Computed values

Task: estimate the r2SCAN result for the Mn-Zn-Sn compound Mn₆ZnSn (No. 6).
Answer: calculated bandgap energy 0.00 eV

Q: What does SevenNet-l3i5 (machine-learned potential) give for cobalt titanium oxide (Co₂Ti₃O₈) (No. 12)?
A: The minimum optical phonon frequency ω_min at the Γ point (imaginary modes negative) is 21.75 cm⁻¹.

Q: What does SevenNet-0 (machine-learned potential) give for the Ce-La-Cd-Pb compound CeLaCd₃Pb₃ (No. 115)?
A: The minimum optical phonon frequency ω_min at the Γ point (imaginary modes negative) is 37.87 cm⁻¹.

Task: estimate the PET-OMat-S (machine-learned potential) result for cadmium hafnium oxide (Cd₂Hf₃O₈) (No. 12) (remark: without LO-TO splitting).
Answer: top zone-centre optical mode 649 cm⁻¹

Q: What does r2SCAN+D3(BJ) give for 1T'-tantalum ditelluride (at 4.5 GPa)?
A: The density of states within about 0.2 eV of the Fermi energy is 0.332 states/eV per atom.

Task: estimate the PBEsol result for yttrium nitride (Y₅N) (No. 166).
Answer: minimum optical phonon frequency ω_min at the Γ point (imaginary modes negative) 33.63 cm⁻¹

Q: What does r2SCAN give for the Mn-Ag-Ga compound Mn₂Ag₅Ga (No. 55) (remark: not the ground state)?
A: The average volume per atom is 16.8 A^3/atom.

Task: estimate the r2SCAN result for Sc4Fe (I4/m).
Answer: density of states within about 0.2 eV of the Fermi energy 0.856 states/eV per atom

Task: estimate the HISS+SOC result for Ir4AgCu (Amm2) (+2.4% uniaxial strain along [010]).
Answer: density of states within about 0.2 eV of the Fermi energy 0.597 states/eV per atom

Q: What does GW (G0W0 from r2SCAN) give for CaPtO3 (Cmcm)?
A: The calculated bandgap energy is 2.93 eV.

Q: What does HSE06 give for Si₂CN₄ (No. 41)?
A: The calculated bandgap energy is 5.78 eV.

Task: estimate the B3PW91 result for SrMoS4 (I41/amd).
Answer: calculated Eg (direct) 2.304 eV

Q: What does AM05 give for the Ru-Ti-Ni-Al compound Ru₂TiNiAl₄ (No. 99)?
A: The density of states within about 0.2 eV of the Fermi energy is 0.659 states/eV per atom.

Q: What does SevenNet-l3i5 (machine-learned potential) give for lead aluminum zirconium oxide (PbAl₂ZrO₆) (No. 38)?
A: The bulk modulus K is 140 GPa.

Q: What does PET-OMat-S (machine-learned potential) give for Mg₄MnSTe₄ (No. 82)?
A: The average volume per atom is 31.3 A^3/atom.

Q: What does HSE06 give for LiSeAsS (No. 8) (+1% biaxial strain in the (100) plane)?
A: The calculated bandgap energy is 0.94 eV.

Q: What does HSE06 give for rubidium sodium silver selenide (RbNaAg₂Se₂) (No. 12)?
A: The calculated Eg (direct) is 3.122 eV and the hole conductivity effective mass (directional harmonic mean) is 1.314 m0.

Q: What does PBEsol give for isoferroplatinum (FePt₃) (+1.6% biaxial strain in the (001) plane, other dimensions held) (remark: not the ground state; doubtful)?
A: The MAE (positive for easy axis) is -0.133 meV per atom, the MCA energy density (+ easy axis, − easy plane) is -1.438 MJ/m³ and the orbital part of the moment on the most strongly magnetic element is 0.078 μ_B.
In the lab, FePt3 (chemically disordered, Fm-3m) shows a magnetic anisotropy constant of 0.006 MJ/m³ (film, uniaxial Ku, disordered by ion irradiation).

Task: estimate the r2SCAN result for Y₃LuS₄Te₂ (No. 1) (C2 order).
Answer: average volume per atom 29.8 A^3/atom

Q: What does rVV10 give for C₄₆H₂₆Br₆N₈O₁₂ (No. 2) (at 2 GPa)?
A: The average volume per atom is 10.2 A^3/atom.

Q: What does TM give for Hf₄GaGeC₂ (No. 187) (remark: doubtful: it includes the strain energy of another functional's geometry)?
A: The enthalpy of formation is -0.91 eV/atom.

Task: estimate the PBEsol result for BaIn₂B₂O₇ (No. 63).
Answer: hole conductivity effective mass (directional harmonic mean) 1.996 m0

Q: What does HSE06+D3(BJ) give for C₈H₉NOSe (No. 2) (at 1.5 GPa)?
A: The calculated bandgap energy is 4.08 eV.

Q: What does PBEsol give for Au₂HgSnS₂Te₂ (No. 42) (on the lattice of Ag2HgSnS2Te2)?
A: The density of states within about 0.2 eV of the Fermi energy is 0.186 states/eV per atom.